r2SCAN+rVV10 with PBEsol's Born charges and ε∞ gives TiO₂ (anatase) ((112) film at -3% biaxial strain, space group C2/c, the ideal anatase cell's axes a ≤ b, single domain at 0 K and fixed strain) (remark: this method missed its lab check) an out-of-plane dielectric constant between fields of ±1 MV/cm of 57.0, a through-thickness polarization induced by a 1 MV/cm field of 4.96 μC/cm² and an energy-storage density W at 1 MV/cm normal to the film of 2.47 J/cm³.
DD-PBE0 on r2SCAN geometries gives La_i in a-Si:H ([H] = 10 at.%) (charge +1, Fermi level at mid-gap, mean over cells' lowest sites) (remark: not checked against measurements; a learned potential made the glass; the glass settled further in some cells) an E_sol (ref. free La atom) of -5.90 eV.
PBEsol on r2SCAN+rVV10 geometries predicts that the polar orthorhombic phase (Pca21) of bulk Hf₀.₅Zr₀.₅O₂ (ordered alloy, stress-free) (remark: not checked against measurements) has an optical permittivity normal to (111) of 5.31.
HSE06 on r2SCAN geometries predicts that an O atom (bonded to 1 In and 3 Zn; 3.97 Å from the defect) at an O vacancy (charge 0; the missing O was bonded to 1 In, 1 Ga and 1 Zn; nearest metals Ga at 1.4 Å, In at 1.8 Å, Zn at 2.5 Å, In at 3.5 Å and In at 3.5 Å) in a-InGaZnO (In:Ga:Zn = 1:1:4) (remark: such values missed their lab check; a learned potential made the glass) has a NQCC C_Q for ¹⁷O of -2.76 MHz.